First-principles data

When trigonal ordered GeS1.5Se0.5 in P3m1, no. 156 is calculated with PET-OMAD-S+D3(BJ) (machine-learned potential), the G_VRH is 29.18 GPa, the Hill-averaged Young's modulus is 72.94 GPa, the elastic stiffness constant C11 is 149.1 GPa, the elastic stiffness constant C12 is 51.51 GPa, the elastic stiffness constant C13 is 18.59 GPa and the elastic stiffness constant C33 is 46.21 GPa.
When O1-nickel(IV) oxide is calculated with PBE+D3(BJ), the G_VRH is 41.05 GPa, the Hill-averaged Young's modulus is 102.1 GPa and the energy relative to the R-3m phase is -10.30 meV atom⁻¹.
When hexagonal cadmium(II) telluride is calculated with PET-MAD-S 1.6+D3(BJ) (machine-learned potential), the G_VRH is 12.85 GPa, the Hill-averaged Young's modulus is 34.81 GPa, the elastic stiffness constant C11 is 58.42 GPa, the elastic stiffness constant C12 is 32.96 GPa, the elastic stiffness constant C13 is 27.53 GPa and the elastic stiffness constant C33 is 67.17 GPa. In the lab, CdTe (F-43m) shows a shear modulus of 14.2 GPa and a Young's modulus of 36.5 GPa (polycrystal, 298 K, hot-pressed Irtran).
We ran GFN1-xTB (tight binding) on monoclinic Ga6P4SbAs in Cm, no. 8 and found that its G_VRH is 33.83 GPa and its Hill-averaged Young's modulus is 86.50 GPa.
When matlockite PbFCl in P4/nmm is calculated with SevenNet-l3i5 (machine-learned potential), the G_VRH is 15.04 GPa, the Hill-averaged Young's modulus is 40.11 GPa, the elastic stiffness constant C11 is 68.96 GPa, the elastic stiffness constant C12 is 31.10 GPa, the elastic stiffness constant C13 is 31.42 GPa and the elastic stiffness constant C33 is 44.26 GPa.
We ran DFT (PBEsol) on trigonal AgK2I3 in P-3m1, no. 164 and found that its G_VRH is 4.27 GPa, its Hill-averaged Young's modulus is 11.94 GPa, its elastic stiffness constant C11 is 22.74 GPa, its elastic stiffness constant C12 is 20.25 GPa and its elastic stiffness constant C13 is 15.39 GPa.
We ran EAM (force field) on monoclinic Ni5Pt in C2/m, no. 12 and found that its G_VRH is 77.23 GPa and its Hill-averaged Young's modulus is 205.5 GPa.
We ran PET-MAD-S 1.6 (machine-learned potential) on tetragonal NbHfN2 in P4/mmm, no. 123 and found that its G_VRH is 85.95 GPa, its Hill-averaged Young's modulus is 230.4 GPa, its elastic stiffness constant C11 is 381.7 GPa, its elastic stiffness constant C12 is 252.5 GPa, its elastic stiffness constant C13 is 93.41 GPa and its elastic stiffness constant C33 is 527.5 GPa.
When trigonal InScYN3 in P3m1, no. 156 is calculated with PET-OMat-S (machine-learned potential), the G_VRH is 91.58 GPa, the Hill-averaged Young's modulus is 231.2 GPa, the elastic stiffness constant C11 is 315.9 GPa, the elastic stiffness constant C12 is 99.39 GPa, the elastic stiffness constant C13 is 81.18 GPa and the elastic stiffness constant C33 is 305.6 GPa.
When rock-salt InN in Fm-3m is calculated with DFT-LDA, the G_VRH is 109.8 GPa, the Hill-averaged Young's modulus is 276.1 GPa, the elastic stiffness constant C11 is 306.4 GPa, the elastic stiffness constant C12 is 130.8 GPa and the elastic stiffness constant C44 is 127.5 GPa.
When monoclinic Li7AgO4 in Cm, no. 8 is calculated with SevenNet-0 (machine-learned potential), the G_VRH is 36.66 GPa, the Hill-averaged Young's modulus is 92.50 GPa, the isotropic Poisson ratio (VRH) is 0.262, the aggregate compressional wave velocity VP is 6.002 km s⁻¹, the transverse acoustic velocity vT in polycrystalline form is 3.410 km s⁻¹ and the Debye temperature from elastic wave velocities is 529.7 K.
When tetragonal In2Pt in I4/mcm, no. 140 (on the lattice of PtTl2) is calculated with r2SCAN meta-GGA, the G_VRH is 21.71 GPa, the Hill-averaged Young's modulus is 57.50 GPa, the elastic stiffness constant C11 is 91.87 GPa, the elastic stiffness constant C12 is 34.28 GPa, the elastic stiffness constant C13 is 25.40 GPa and the elastic stiffness constant C33 is 143.8 GPa.
We ran PET-OMat-S+D3(BJ) (machine-learned potential) on monoclinic CdCaI4 in P2/m, no. 10 and found that its G_VRH is 7.54 GPa, its Hill-averaged Young's modulus is 19.34 GPa and its isotropic Poisson ratio (VRH) is 0.283.
We ran DFT (PBEsol) on tetragonal ordered Ga0.5Al0.5Sb in P-4m2, no. 115 and found that its G_VRH is 30.17 GPa, its Hill-averaged Young's modulus is 76.26 GPa, its elastic stiffness constant C11 is 99.52 GPa, its elastic stiffness constant C12 is 22.15 GPa and its elastic stiffness constant C13 is 39.69 GPa.
We ran PET-OMat-S (machine-learned potential) on orthorhombic AlScYN3 in Cmmm, no. 65 and found that its G_VRH is 123.5 GPa and its Hill-averaged Young's modulus is 294.6 GPa.
When monoclinic Ni3Pd2Co in C2, no. 5 is calculated with EAM (force field), the G_VRH is 48.40 GPa, the Hill-averaged Young's modulus is 130.9 GPa, the isotropic Poisson ratio (VRH) is 0.352, the aggregate compressional wave velocity VP is 4.633 km s⁻¹, the transverse acoustic velocity vT in polycrystalline form is 2.212 km s⁻¹ and the Debye temperature from elastic wave velocities is 318.9 K.
We ran SevenNet-0 (machine-learned potential) on LuAl3O6 in R3 and found that its G_VRH is 97.62 GPa, its Hill-averaged Young's modulus is 250.0 GPa, its elastic stiffness constant C11 is 360.1 GPa, its elastic stiffness constant C12 is 157.1 GPa, its elastic stiffness constant C13 is 102.7 GPa and its elastic stiffness constant C33 is 285.7 GPa.
When CuZn2O3 in C2 is calculated with SevenNet-l3i5 (machine-learned potential), the G_VRH is 19.32 GPa and the Hill-averaged Young's modulus is 54.88 GPa.
When Li2ZrMoO6 in R3 is calculated with PET-OMat-S (machine-learned potential), the G_VRH is 61.02 GPa, the Hill-averaged Young's modulus is 152.9 GPa, the elastic stiffness constant C11 is 182.5 GPa, the elastic stiffness constant C12 is 53.43 GPa, the elastic stiffness constant C13 is 65.41 GPa and the elastic stiffness constant C33 is 197.1 GPa.
When hexagonal ordered Hf0.5Zr0.5N in P-6m2, no. 187 is calculated with SevenNet-0 (machine-learned potential), the G_VRH is 105.4 GPa, the Hill-averaged Young's modulus is 278.1 GPa, the elastic stiffness constant C11 is 382.1 GPa, the elastic stiffness constant C12 is 189.8 GPa, the elastic stiffness constant C13 is 174.6 GPa and the elastic stiffness constant C33 is 481.9 GPa.
When tetragonal Ni2PtPd in P4mm, no. 99 is calculated with MACE-MPA-0 (machine-learned potential), the G_VRH is 78.34 GPa, the Hill-averaged Young's modulus is 208.6 GPa, the elastic stiffness constant C11 is 326.0 GPa, the elastic stiffness constant C12 is 118.7 GPa, the elastic stiffness constant C13 is 176.3 GPa and the elastic stiffness constant C33 is 261.1 GPa.
We ran PET-OMat-S+D3(BJ) (machine-learned potential) on trigonal magnesium tin nitride in P3m1, no. 156 and found that its G_VRH is 59.92 GPa, its Hill-averaged Young's modulus is 154.0 GPa, its elastic stiffness constant C11 is 219.9 GPa, its elastic stiffness constant C12 is 90.90 GPa, its elastic stiffness constant C13 is 65.10 GPa and its elastic stiffness constant C33 is 198.8 GPa.
We ran PET-MAD-S 1.6 (machine-learned potential) on germanium and found that its G_VRH is 35.91 GPa, its Hill-averaged Young's modulus is 89.78 GPa, its energy relative to the P43212 phase is -201.9 meV atom⁻¹, its isotropic Poisson ratio (VRH) is 0.250, its Vickers hardness (empirical model) is 5.423 GPa and its aggregate compressional wave velocity VP is 4.533 km s⁻¹. Measurements on Ge (Fd-3m) find a shear modulus of 52 GPa (300 K), a Young's modulus of 132 GPa, a Poisson's ratio of 0.27 (diamond, 300 K), a microindentation hardness of 800 kgf/mm² (single crystal) and a longitudinal speed of sound of 5.295 km/s (cubic, 0 K).
We ran SevenNet-l3i5 (machine-learned potential) on orthorhombic SnMoS2Te2 in Imm2, no. 44 and found that its G_VRH is 6.44 GPa, its Hill-averaged Young's modulus is 17.06 GPa, its isotropic Poisson ratio (VRH) is 0.324, its aggregate compressional wave velocity VP is 2.189 km s⁻¹, its transverse acoustic velocity vT in polycrystalline form is 1.116 km s⁻¹ and its Debye temperature from elastic wave velocities is 121.8 K.